Simulation summary

With PBEsol, we obtain for defect chalcopyrite Al2CdTe4 (space group I-4, no. 82) a lowest optical phonon frequency at Γ (imaginary shown as negative) of 50.99 cm^-1, a one-third of the trace of the high-frequency dielectric tensor of 8.432, an orientationally averaged refractive index in the long-wavelength limit of 2.904 and a birefringence Δn (ne − no) of -0.004.